BaAg2SiSe4 (space group I222)
functional: DFT-r2SCAN
ε_elec from r2SCAN: 6.61

Li₂GeF₆ (space group P3̄1m, no. 162)
functional: r²SCAN+D4
ρ: 3.88 g/cc
energy above the convex hull of competing phases: 14 meV per atom

SrAg₂Sn₂Te₄ (space group R3̄m, no. 166)
functional: r²SCAN+rVV10
ΔH_f: -0.56 eV/atom

Ba₂CuSbF₂ (space group P6₃/mmc, no. 194)
functional: DFT-r2SCAN
net magnetization: 0.00 Bohr magnetons per atom

hexagonal Ni₂P
functional: DFT-PBEsol
mean linear thermal expansion coefficient at 300 K (full QHA, PBEsol): 15.4 ppm/°C
fraction of the positive thermal expansion canceled by negative-Grüneisen modes at 300 K (PBEsol): 0.0 %
measured: linear thermal expansion coefficient 15.05 10⁻⁶/K (300 to 1073 K)

LiDyO₂ (space group P2₁/c, no. 14)
functional: DFT-r2SCAN
remark: without LO-TO splitting
maximum zone-center phonon frequency (no LO-TO splitting): 640 cm⁻¹

Tl₂WO₄ (space group P3̄m1, no. 164)
functional: DFT-HSE06
computed minimum direct band gap: 4.24 eV

MgZrN₂ (space group P6̄m2, no. 187)
functional: r²SCAN+rVV10
net magnetization: 0.00 Bohr magnetons per atom

SrLuPd (space group P6̄2m, no. 189)
functional: DFT-r2SCAN
net magnetization: 0.00 Bohr magnetons per atom

YBi₃O₆ (space group Ia3̄, no. 206)
functional: DFT-HSE06
remark: without LO-TO splitting
maximum zone-center phonon frequency (no LO-TO splitting): 539 cm⁻¹

Pd₆Pt₉P₂ (space group R3̄, no. 148), spin-restricted
functional: DFT-r2SCAN
ρ: 15.73 g/cc
cohesive energy (E_coh): 5.06 eV/atom
N(E_F): 0.567 per eV per atom

BaMg2CoH7 (space group P3m1)
functional: r²SCAN+rVV10
V/N: 11.1 Å^3/atom

AgInS₂ (space group R3̄m, no. 166)
functional: DFT-r2SCAN
ε(0): 24.8

NaBiSn₂Te₄ (space group C2/m, no. 12)
functional: DFT-r2SCAN
remark: without LO-TO splitting
maximum zone-center phonon frequency (no LO-TO splitting): 139 cm⁻¹

KNaGa₂Se₄ (space group I422, no. 97)
functional: r²SCAN+rVV10
remark: without LO-TO splitting
maximum zone-center phonon frequency (no LO-TO splitting): 281 cm⁻¹

PbBeGeO4 (space group R3)
functional: DFT-r2SCAN
ε_elec from r2SCAN: 3.68

KLuCdPo₃ (space group Cmcm, no. 63)
functional: r²SCAN+rVV10
m*_DOS,e: 0.17 m_e
minimum directional electron effective mass: 0.15 m_e
maximum directional electron effective mass: 0.22 m_e
vertical energy gap from the conduction band edge to the next band up: 0.40 eV
m*_DOS,h: 0.54 m_e
hole effective mass in the lightest direction: 0.14 m_e

NiCuSb (space group P4/nmm, no. 129)
functional: DFT-r2SCAN
V/N: 15.4 Å^3/atom

Bi2TeS2 (space group R-3m), temperature: 300
functional: Boltzmann equation in PET-MAD (on a structure that the potential relaxed and DFT didn't)
mean lattice thermal conductivity κ_L at 300 K (BTE, machine learning potential): 1.90 W/(m K)
largest principal value of the lattice thermal conductivity tensor at 300 K (machine learning interatomic potential, phonon BTE): 2.60 W/(m K)
lattice contribution to the thermal conductivity at 300 K, minimized over direction (Boltzmann equation, ML interatomic potential): 0.60 W/(m K)
ratio of κ_L along the most conductive direction to that along the least conductive at 300 K (Boltzmann transport, ML interatomic potential): 4.68
isotopically pure mean κ_L at 300 K (MLIP, BTE): 1.90 W/(m K)
mean ratio of phonon linewidth to phonon frequency at 300 K from the Boltzmann equation with MLIP force constants: 3.9 %

LaPdH₄ (space group P6̄, no. 174)
functional: r²SCAN+rVV10
computed electronic band gap: 0.00 eV

LiYRuH₆ (space group F4̄3m, no. 216)
functional: DFT-r2SCAN
hydrostatic piezoelectric coefficient d_h: 0.0 pC/N
largest shear component of the piezoelectric tensor d_ij: 6.4 pC/N
max. thickness-shear k²: 1.6 %

skutterudite LaPt₄Ge₁₂
functional: DFT-r2SCAN
net magnetization: 0.00 Bohr magnetons per atom

Al₂TeO₆ (space group P3̄1m, no. 162)
functional: DFT-r2SCAN
net magnetization: 0.00 Bohr magnetons per atom

Sn₃Te₂I₂ (space group R3̄m, no. 166)
functional: the Wannier-Mott model (on r²SCAN's masses and permittivity)
exciton binding energy E_b (Wannier–Mott model): 0.009 eV
Wannier exciton Bohr radius a_X: 59.7 angstrom

Na₂ThF₆ (space group P321, no. 150)
functional: DFT-r2SCAN
remark: without LO-TO splitting
maximum zone-center phonon frequency (no LO-TO splitting): 459 cm⁻¹

Ti₂Be₂InC₂ (space group R3̄m, no. 166)
functional: DFT-r2SCAN
net magnetization: 0.00 Bohr magnetons per atom

LiHgB3O6 (space group P-1)
functional: DFT-HSE06
computed minimum direct band gap: 4.81 eV
computed band gap with SOC: 4.64 eV
ρ: 3.71 g/cc
energy above the convex hull of competing phases: 47 meV per atom

LiClF2 (space group C2)
functional: DD-r²SCANH
computed electronic band gap: 7.37 eV

tsumoite (BiTe)
functional: r²SCAN+rVV10
net magnetization: 0.00 Bohr magnetons per atom

SrMg₃Ga (space group P4/nmm, no. 129)
functional: DFT-r2SCAN
ρ: 2.99 g/cc
energy above the convex hull of competing phases: 1 meV per atom
cohesive energy (E_coh): 2.19 eV/atom
N(E_F): 0.30 per eV per atom

ordered Na₀.₅Li₁.₅S (space group P2₁/m, no. 11)
functional: r²SCAN+rVV10
net magnetization: 0.00 Bohr magnetons per atom

Sc₃SnN (space group Pm3̄m, no. 221)
functional: DFT-r2SCAN
ρ: 5.06 g/cc
energy above the convex hull of competing phases: -10 meV per atom
cohesive energy (E_coh): 5.32 eV/atom
N(E_F): 0.57 per eV per atom